Y2ZrAu6 (space group C2/m) | DFT (r2SCAN) | N(EF) 0.38 per eV per atom
monoclinic Se4 Sn1 Sr2 (space group P2_1/c, No. 14) | r²SCAN+rVV10 | effective electron mass at 7° to the [101] direction 0.23 m_e | effective electron mass in the b direction 0.31 m_e | effective electron mass at 16° to the [10−1] direction 0.59 m_e
trigonal K1 O8 P2 Te1 (space group P-3, No. 147) | DFT (r2SCAN) | electron mass m* in the basal (ab) plane 2.1 m_e | electron m* (∥ c) 3.6 m_e
triclinic Br2 I4 Pu1 Tl2 (space group P-1, No. 2) | r²SCAN+U | unsigned on-site spin magnetic moment (Pu, w/ SOC) 3.99 μB